ordered In0.25Al0.75P [#215], Ir dopant on an Al site, an ordered alloy by DD-RSH-CAM -> nearest-neighbor Ir-P distance (charge state -1) 2.31 Å, iridium displacement from the lattice site in the -1 charge state 0.15 Å, nearest-neighbor Ir-P distance (charge state -2) 2.32 Å, iridium displacement from the lattice site in the -2 charge state 0.11 Å